Computed values

- orthorhombic Au4 Sc2 Zn5 (space group #69): r²SCAN ωp 2.64 eV, r.m.s. Fermi speed 4.01 ×10⁵ m/s, λ × ρ0 30.5 ×10⁻¹⁶ Ω m², minimum unscreened plasma frequency 2.57 eV, maximum plasma frequency 2.68 eV, product of bulk resistivity and mean free path (ρ0λ) along the optimal axis 28.3 ×10⁻¹⁶ Ω m²
- Ga2VI8 (space group C2/m): r2SCAN+U+rVV10 ΔE_hull 5 meV/atom, density ρ 4.74 g/cm3, DFT+SOC formation energy -0.587 eV/atom
- monoclinic silver tellurate (Ag₂TeO₄) (space group #12): r²SCAN CIELAB lightness L* 50, a* 2, colour coordinate b* 0.00, chroma C* 2
- orthorhombic In4 N5 Pd3 Sr8 (space group #71): r²SCAN net spin moment 0.04 μB/atom